bare W(110) slab, (cyclopentadienyl)tris(dimethylamido)zirconium adsorbed on a full inhibitor layer of aniline (bound by aniline → C6H6N* + ½ H2; 2.0 per nm²), cell footprint 1.48 nm² / rev-vdW-DF2//r²SCAN+rVV10 (remark: not checked against measurements; its electronic state is in doubt) / adsorption energy of the intact molecule, negative when bound: -0.96 eV
methylated amorphous SiO₂ as a model for SiOCH, with 2.8 Si–CH₃ nm⁻² and 1.4 OH nm⁻², RuO4 adsorbed on a full inhibitor layer of butyltrihydroxysilane (bound by Si(nBu)(OH)3 → SiC4H11O3* + H*; 2.8 per nm²), cell footprint 1.45 nm² / optB88-vdW//r²SCAN+rVV10 (remark: not checked against measurements; one patch of a glass that a learned potential made; the slab may have a lower form) / adsorption energy of the intact molecule, negative when bound: -0.60 eV
bare Ru(0001), (1,3-cyclohexadiene)(p-cymene)ruthenium adsorbed on a full inhibitor layer of (dimethylamino)trimethylsilane (bound by SiMe3(NMe2) → SiC5H14N* + ½ H2; 1.9 per nm²), less one molecule per cell,, 1.57 nm² cell / optB88-vdW//r²SCAN+rVV10 (remark: not checked against measurements) / adsorption energy of the intact molecule, negative when bound: -1.74 eV
a-Al₂O₃ slab with 7.2 surface OH per nm², BCl3 adsorbed, cell footprint 1.11 nm² / rev-vdW-DF2//r²SCAN+rVV10 (remark: not checked against measurements; includes a surface proton's move; one patch of a glass that a learned potential made; the slab has a lower form) / adsorption energy of the intact molecule, negative when bound: -1.60 eV
a-Si₃N₄ with 4.3 NH₂/nm² and 4.3 NH/nm², MoCl5 adsorbed on a full inhibitor layer of trichloro(propyl)silane (bound by Si(nPr)Cl3 + H* → SiC3H7Cl2* + HCl; 2.6 per nm²), less one molecule per cell,, cell footprint 1.16 nm² / HSE06-D3(BJ)//r²SCAN+rVV10 (remark: not checked against measurements; one patch of a glass that a learned potential made; the slab has a lower form) / adsorption energy of the intact molecule, negative when bound: -0.99 eV